Relaxed structures from a DFT study of the aqueous equilibrium [SiO2(OH)2]²⁻ + C7H6O3 ⇌ [SiO(C7H4O3)(OH)2]²⁻ + H2O; ligand, in any protonation state: salicylate

They can include metastable forms and fragments. Learned potentials proposed many of the starting structures.

A dissolved species (7 C, 6 H, 6 O and 1 Si atoms, charge -2, singlet), relaxed in B3LYP-D4 in a continuum of water:
20
pbc="F F F"
Si 0.78 -0.193 -2.533
O -0.402 -0.622 -1.395
C -0.524 -0.1 -0.139
C -1.204 1.116 0.036
C -1.381 1.653 1.311
C -0.896 0.97 2.432
C -0.243 -0.252 2.261
C -0.033 -0.797 0.984
C 0.692 -2.125 0.873
O 1.706 -2.201 0.114
O 0.261 -3.076 1.574
H -1.595 1.627 -0.847
H -1.907 2.604 1.429
H -1.032 1.382 3.434
H 0.125 -0.799 3.132
O 2.2 -0.357 -1.704
O 0.557 -1.022 -3.844
O 0.702 1.465 -2.732
H 0.082 1.765 -3.413
H 2.11 -1.037 -0.975

A dissolved species (7 C, 8 H, 7 O and 1 Si atoms, charge -2, singlet), relaxed in B3LYP-D4 in a continuum of water:
23
pbc="F F F"
Si -2.238 -0.325 -0.058
O -0.785 0.579 0.56
C 0.513 0.24 0.51
C 1.037 -0.732 1.391
C 2.393 -1.053 1.397
C 3.28 -0.397 0.534
C 2.784 0.592 -0.315
C 1.417 0.914 -0.355
C 0.973 1.999 -1.311
O 1.651 3.061 -1.347
O -0.037 1.78 -2.049
H 0.352 -1.224 2.081
H 2.762 -1.817 2.088
H 4.344 -0.642 0.535
H 3.466 1.129 -0.979
O -1.674 -0.261 -1.635
O -3.708 -1.191 -0.579
O -3.13 0.976 0.566
O -1.864 -1.621 0.961
H -0.99 0.447 -1.779
H -3.981 -0.935 -1.47
H -4.077 0.826 0.434
H -2.488 -2.348 0.823

A dissolved species (7 C, 6 H, 6 O and 1 Si atoms, charge -2, singlet), relaxed in B3LYP-D4 in a continuum of water:
20
pbc="F F F"
Si -1.861 -1.625 0.972
O -0.196 -1.333 0.818
C 0.371 -0.176 0.369
C 0.565 0.887 1.265
C 1.181 2.066 0.844
C 1.629 2.189 -0.476
C 1.46 1.123 -1.36
C 0.819 -0.062 -0.963
C 0.66 -1.176 -1.98
O -0.499 -1.651 -2.184
O 1.693 -1.547 -2.595
H 0.227 0.768 2.296
H 1.318 2.887 1.552
H 2.116 3.108 -0.812
H 1.82 1.206 -2.389
O -2.474 -1.178 -0.497
O -2.082 -3.092 1.477
O -2.487 -0.437 1.967
H -2.47 -0.646 2.912
H -1.792 -1.311 -1.217

A dissolved species (7 C, 6 H, 6 O and 1 Si atoms, charge -2, singlet), relaxed in B3LYP-D4 in a continuum of water:
20
pbc="F F F"
Si -2.052 -0.823 -1.421
O -1.48 -0.272 0.079
C -0.175 -0.303 0.477
C 0.365 -1.494 0.985
C 1.683 -1.535 1.441
C 2.472 -0.379 1.41
C 1.928 0.81 0.923
C 0.613 0.866 0.434
C 0.089 2.182 -0.107
O -0.411 2.198 -1.274
O 0.212 3.198 0.624
H -0.269 -2.382 1.02
H 2.093 -2.471 1.828
H 3.503 -0.403 1.77
H 2.534 1.72 0.904
O -3.57 -0.131 -1.463
O -2.134 -2.376 -1.596
O -1.061 -0.057 -2.504
H -3.599 0.835 -1.394
H -0.741 0.815 -2.134

A dissolved species with 12 outer waters (7 C, 30 H, 18 O and 1 Si atoms, charge -2, singlet), relaxed in B3LYP-D4 in a continuum of water:
56
pbc="F F F"
Si -1.613 0.71 0.922
O -0.131 1.493 0.961
C 0.133 2.772 0.555
C -0.004 3.836 1.455
C 0.302 5.138 1.05
C 0.761 5.381 -0.249
C 0.921 4.315 -1.137
C 0.598 3.007 -0.751
C 0.801 1.856 -1.709
O -0.219 1.249 -2.144
O 1.987 1.564 -2.025
H -0.346 3.628 2.47
H 0.186 5.963 1.757
H 1.003 6.398 -0.567
H 1.295 4.494 -2.148
O -2.316 1.107 -0.506
O -1.34 -0.819 1.208
O -2.638 1.433 2.012
H -2.53 1.206 2.948
H -1.649 1.212 -1.235
O 1.188 -1.717 1.277
H 0.283 -1.304 1.217
H 1.751 -1.287 0.59
O 0.496 -3.4 3.44
H -0.421 -3.031 3.476
H 0.93 -2.844 2.76
O 2.815 -0.835 -0.786
H 2.541 -0.009 -1.237
H 2.539 -1.556 -1.401
O 0.662 -4.033 -0.117
H 0.896 -3.242 0.43
H 0.559 -4.76 0.538
O -0.458 -1.363 -2.903
H -0.953 -1.762 -2.14
H -0.297 -0.421 -2.649
O -3.39 4.083 1.48
H -2.548 4.501 1.248
H -3.141 3.158 1.695
O -1.977 -1.454 -5.184
H -1.421 -1.431 -4.366
H -1.501 -2.044 -5.787
O -1.992 -2.201 3.343
H -2.702 -2.804 3.079
H -1.796 -1.652 2.522
O 1.815 -2.869 -2.414
H 1.478 -3.442 -1.693
H 1.026 -2.337 -2.679
O 4.029 2.826 -0.687
H 3.638 3.632 -0.321
H 3.28 2.391 -1.165
O -1.667 -2.587 -0.779
H -1.594 -1.916 -0.045
H -0.942 -3.22 -0.583
O 0.279 -5.749 2.052
H 0.368 -4.948 2.632
H 1.028 -6.316 2.29

A dissolved species with 12 outer waters (7 C, 32 H, 19 O and 1 Si atoms, charge -2, singlet), relaxed in B3LYP-D4 in a continuum of water:
59
pbc="F F F"
Si -1.695 -1.837 0.469
O -0.165 -0.918 0.795
C 1.092 -1.392 0.948
C 1.482 -2.067 2.119
C 2.806 -2.465 2.309
C 3.78 -2.18 1.343
C 3.41 -1.485 0.191
C 2.077 -1.105 -0.026
C 1.729 -0.372 -1.293
O 2.402 0.66 -1.586
O 0.801 -0.833 -2.017
H 0.734 -2.257 2.886
H 3.082 -2.99 3.227
H 4.818 -2.485 1.493
H 4.159 -1.238 -0.565
O -1.11 -2.372 -1.006
O -3.223 -2.714 0.177
O -2.487 -0.34 0.59
O -1.482 -2.691 1.91
H -0.317 -1.877 -1.34
H -3.269 -3.099 -0.708
H -3.46 -0.414 0.521
H -2.171 -3.363 2.017
O -2.204 1.238 2.801
H -3.024 1.733 2.941
H -2.356 0.691 1.989
O -1.504 -1.11 4.227
H -1.461 -1.692 3.436
H -1.767 -0.242 3.856
O -1.005 0.652 -3.435
H -1.545 1.032 -2.698
H -0.313 0.121 -2.97
O -5.265 -1.027 0.453
H -5.617 -1.076 1.354
H -4.652 -1.807 0.371
O -0.321 3.434 -0.67
H -0.041 2.841 0.071
H 0.236 3.18 -1.44
O 2.458 3.979 -4.862
H 1.95 3.477 -4.177
H 2.374 4.907 -4.598
O 1.061 2.563 -2.968
H 0.301 2.053 -3.325
H 1.61 1.863 -2.526
O 3.538 2.15 0.36
H 3.156 1.567 -0.347
H 4.447 2.326 0.075
O -2.398 1.709 -1.315
H -2.344 1.008 -0.629
H -1.722 2.379 -1.053
O 3.528 0.923 2.84
H 3.53 1.338 1.944
H 3.473 -0.029 2.661
O 0.197 1.736 1.421
H 0.06 0.81 1.108
H -0.571 1.863 2.012
O -2.564 -1.77 -3.333
H -2.123 -2.068 -2.507
H -2.114 -0.92 -3.522
